Crystal & Space group & Case & Method & Remark & Energy measured from that of the P$\bar{6}$m2 ordering with an unlike-pair fraction of 30% [meV per atom] \\
\hline
NbSSe & P-6m2 & P-6m2 order with 5% unlike pairs & LDA & doubtful: it includes the strain energy of another functional's geometry & -2.734 \\
ordered GaTe$_{0.5}$Se$_{0.5}$ & P$\bar{6}$m2 & P$\bar{6}$m2 atomic arrangement with 5% mixed pairs & PET-MAD-S 1.6+D3(BJ) (machine-learned potential) & - & 3.214 \\
MoSSe & P$\bar{3}$m1 & P$\bar{3}$m1 atomic arrangement with 25% mixed pairs & PBE+D3(BJ) & - & -2.682 \\
NbSTe & P$\bar{6}$m2 & P$\bar{6}$m2 atomic arrangement with 5% mixed pairs & PET-MAD-S 1.6 (machine-learned potential) & doubtful: it includes the strain energy of another functional's geometry & 1.068 \\
WSSe & P3m1 & - & PET-OMAD-S+D3(BJ) (machine-learned potential) & - & -3.884 \\
ScTaSbP & P$\bar{6}$m2 & P$\bar{6}$m2 atomic arrangement with 35% mixed pairs & MACE-MPA-0 (machine-learned potential) & - & -7.409 \\